Simulation summary

In4GaSn2 (R-3m) / r²SCAN / formation energy per atom: 0.1 eV/atom
GaAg5Y6 (Cmmm) / r²SCAN / formation energy per atom: -0.4 eV/atom
PrPS4 (I4_1/acd) / r²SCAN / formation energy per atom: -1.3 eV/atom
TiBaSeS2 (P4/mmm) / r²SCAN / formation energy per atom: -1.8 eV/atom
MnCoLi2Cl6 (R3) / r²SCAN+U / formation energy per atom: -1.6 eV/atom
Ti2NbBi (P4/mmm) / r²SCAN / formation energy per atom: -0.2 eV/atom
RhRuZr4 (P4/mmm) / r²SCAN / formation energy per atom: -0.5 eV/atom
Hg2CaRb2Se4 (C2/m) / r²SCAN+rVV10 / formation energy per atom: -1.1 eV/atom
Cs2Pa3NpO12 (R-3m) / r²SCAN / formation energy per atom: -3.3 eV/atom
Co4Ba2Si5 (Cmcm) / r²SCAN / formation energy per atom: -0.4 eV/atom
Pd2AcRbH6 (C2/c) / r²SCAN / formation energy per atom: -0.4 eV/atom
Ni3VO8As (C2/m) / r²SCAN+U / formation energy per atom: -1.7 eV/atom
PtTeIBr (P2_1/m) / r²SCAN+rVV10 / formation energy per atom: -0.3 eV/atom
Ac3TmP2N6 (P-3m1) / r²SCAN / formation energy per atom: -1.5 eV/atom
Fe2HoBaO5 (Pmma) / r²SCAN+U / formation energy per atom: -2.6 eV/atom
CrNi5 (Cmmm) / r²SCAN / formation energy per atom: 0.0 eV/atom